With revTPSS, we obtain for NbCuZn (P-6m2) (on the lattice of NbIrZn) an average DOS within approximately ±0.2 eV of the Fermi level of 0.668 states/eV per atom and an avg. Fermi velocity vF of 3.174 10⁵ m/s.
With LDA, we obtain for HfNb2Mo (P4/mmm) (+4.5% shear deformation between [001] and [100]) an average DOS within approximately ±0.2 eV of the Fermi level of 1.212 states/eV per atom and an avg. Fermi velocity vF of 4.196 10⁵ m/s.
Calculations on Ca2MnO3 (Immm) with PBEsol yield an average DOS within approximately ±0.2 eV of the Fermi level of 0.149 states/eV per atom, a spin polarisation near the Fermi level of -27.72 % and a max. atomic spin moment ms of 2.608 μB.
With SCAN+rVV10, we obtain for ZrNiAl (P63/mmc) an average DOS within approximately ±0.2 eV of the Fermi level of 0.493 states/eV per atom.
Calculations on TaPt2SSe5 (P3m1) (under biaxial strain of -0.8% in the (0001) plane) with TM yield an average DOS within approximately ±0.2 eV of the Fermi level of 0.248 states/eV per atom.
Calculations on TaPdTe3S (P3m1) with LDA yield an average DOS within approximately ±0.2 eV of the Fermi level of 0.631 states/eV per atom.
Calculations on Ru5Ni (P-6m2) (under an applied pressure of 20 GPa) with r2SCAN-L yield an average DOS within approximately ±0.2 eV of the Fermi level of 0.922 states/eV per atom.
Calculations on Ti2MoS4Se2 (P-6m2) with LDA yield an average DOS within approximately ±0.2 eV of the Fermi level of 0.460 states/eV per atom.